DFT results

formula	system	theory	remark	EA [eV]
Bi2Sb2STe5	atomically thin sheet	DFT-LDA	-	4.5
AlSe	atomically thin sheet, +2% biaxial strain in its plane	HSE06@PBE	-	3.6
ZrSnSSe3	atomically thin sheet, +1% uniaxial strain in its plane, at right angles to a shortest lattice vector	r²SCAN	-	5.9
TiSn3Se8	sheet, +0.75% uniaxial strain in its plane, at right angles to a shortest lattice vector	r²SCAN	-	5.9
SnGeBi4Se8	atomically thin sheet, +1% biaxial strain in its plane	HSE06+D3(BJ)	doubtful: the run may have ended in a false, metastable or unconverged electronic or spin state	5.7
Sn4Se3Te	atomically thin sheet, +2.25% biaxial strain in its plane	HSE	-	3.3
CoI2	atomically thin sheet	MS2	-	4.8
VCl3	atomically thin sheet, on the lattice of TiCl3	r²SCAN	-	6.2
TlF	atomically thin sheet	GGA-PBEsol	-	2.3
BiSb3SeTe5	atomically thin sheet	DFT-LDA	doubtful	4.7
Al2Si2P3Br3	atomically thin sheet	mTASK	doubtful	2.5
GeBiSbTe4	atomically thin sheet	rev-vdW-DF2	-	4.4